1. atomically adsorbed hydrogen on the Si termination of tetragonal WSi2(112) after preadsorption of 12.1 Si atoms per nm², simulation cell of 1.24 nm² in the surface plane: rev-vdW-DF2 (remark: the surface itself rearranges) net Bader charge on the adsorbate -0.60 e, work function change on adsorption -0.21 eV, highest harmonic wavenumber of the adsorbate 2080 cm-1